formula; space group; case; theory; remark; result
KRhTe₂ (potassium rhodium telluride); P-3m1, #164; -; GGA-PBEsol; -; lowest zone-centre optic mode frequency (negative when imaginary) 89.17 1/cm
Zr4GaC2P; P-6m2; Hf substituting for Zr (site 2 of 2), 6.25% Hf; GGA-PBEsol; -; DOS near EF (about ±0.4 eV) 0.429 states/eV per atom
Th-Au-In compound ThAu₂In; -; (110)-oriented film, around 12 Å in thickness; HSE; -; calculated band-gap energy 0.00 eV
Sc₂TaBC; C2, #5; -; r²SCAN; -; E_f -0.53 eV atom⁻¹
Mg2Cd2ZnS5; Imm2; (100) surface, 8.0 Å film; r²SCAN; -; surface energy 0.55 J m-2
TaNb₂WS₈ (tantalum niobium tungsten sulfide); R3m, #160; neutral Ta on the Nb site (Ta_Nb) (site 2 of 2), supercell size: 36 atoms; SCAN+rVV10; -; DOS near EF (about ±0.4 eV) 0.501 states/eV per atom
Y-Zn-Al compound Y₃Zn₉Al₂; C2/m, #12; neutral Zn-site vacancy (V_Zn) (8-fold site), 28-atom cell, chemical potentials of the pure elements; r²SCAN; -; formation energy 1.84 eV
NaSrLaF₆ (sodium strontium lanthanum fluoride); P3, #143; O incorporated on the F sublattice (O_F) (next to 8 F, 1 La, 1 Na and 2 Sr), 5.56% O substitution; DD-r2SCANH; -; "calculated energy separation between the highest filled and lowest empty states 7.591 eV; net spin magnetic moment per cell 1 Bohr magnetons; highest spin moment of any atom 0.928 Bohr magnetons"
Mn-Co-Al compound MnCo₃Al₂; P-3m1, #164; Ga incorporated on the Al sublattice (Ga_Al) (site 3 of 3), 1 in every 12 substituted; r²SCAN; doubtful; "DOS near EF (about ±0.4 eV) 0.514 states/eV per atom; spin polarization near the Fermi level 32.65 %; net spin magnetic moment per cell 27.13 Bohr magnetons; highest spin moment of any atom 3.201 Bohr magnetons"
stannite Cu2ZnSiTe4; I-42m; V substituting for Si, 1 in 4; HSE; doubtful: it includes the strain energy of another functional's geometry; ΔE_sub -0.38 eV
copper aluminum disulfide; P-4m2, #115; O incorporated on the S sublattice (O_S), 1 in every 32 substituted; r2SCAN+rVV10; -; ΔE_sub -1.59 eV
Ta-Mo-Co compound Ta₆Mo₅Co; Immm, #71; -; r2SCAN+rVV10; -; E_f -0.17 eV atom⁻¹